Calculated properties

| Compound | Symmetry | Method | Result |
|---|---|---|---|
| lithium cobalt vanadium oxide Li3Co2VO6 | C2 | r²SCAN+U | magnetization M 0.00 μB per atom |
| intermetallic KBaCd3Bi4 | Cmc2_1 | r²SCAN+rVV10 | mass per unit volume 8.02 g/cm³; cohesive energy Ec 2.33 eV/atom; D(EF) 0.523 per eV per atom |
| MnPO4·6H2O | Cc | r²SCAN+U+rVV10 | mass per unit volume 2.30 g/cm³; ΔE vs. competing phases 34 meV atom⁻¹ |
| Cs4CrOsP4 | C2/m | r²SCAN+rVV10 | magnetization M 0.00 μB per atom |
| MnVO3 | R-3 | DFT (r2SCAN) | average volume per atom 10.4 Å^3/atom |
| copper nickel oxide CuNi3O4 | Cmmm | DFT (r2SCAN) | calculated electronic band gap 0.12 eV |
| chromium palladium arsenide CrPdAs | P-62m | DFT-PBE | ΔEf -0.19 eV/atom |
| sodium vanadium nitride NaVN2 | R-3m | DFT-PBE | ΔEf -0.54 eV/atom |